Computed values

r2SCAN gives tetragonal SrPdPb$_3$ in I4mm (lattice parameters set to SrPdSn$_3$ values) (remark: doubtful) a density of states within about 0.2 eV of the Fermi energy of 0.300 states/eV per atom.